Simulation summary

At the PET-OMat-S (machine-learned potential) level, Hf4W2SiGeO16 (No. 115) shows a volume of 12.4 Å³/atom.

According to PBE, Zr3Zn (No. 25) has a volume of 21.1 Å³/atom.

According to PBE, Zr2PtNiSi4 (No. 6) (+1% biaxial strain in the (001) plane) has a volume of 15.4 Å³/atom.

According to PET-OMat-S (machine-learned potential), Al3PAs2 (No. 44) has a volume of 22.6 Å³/atom.

At the LDA level, LaSbO4 (No. 36) shows a volume of 13.3 Å³/atom.

According to PBE, ordered Cd0.5Hg0.5S (No. 160) (-0.5% uniaxial strain along [11-20]) has a volume of 26.4 Å³/atom.

According to PBEsol, half-Heusler ScPdSb (No. 216) (+0.75% biaxial strain in the (110) plane) has a volume of 20.9 Å³/atom.

According to PBEsol, In4Ga2NSb5 (No. 156) has a volume of 29.2 Å³/atom.

At the PBE level, Fe3Ag (Pm-3m) shows a volume of 13.4 Å³/atom.

At the PBEsol level, CoPdNi2 (No. 160) shows a volume of 11.6 Å³/atom.

According to SevenNet-0 (machine-learned potential), Si4C3Ge (Amm2) (+1.6% uniaxial strain along [010]) has a volume of 12.8 Å³/atom.

At the PET-OMat-S+D3(BJ) (machine-learned potential) level, SnSSe (No. 12) shows a volume of 24.3 Å³/atom.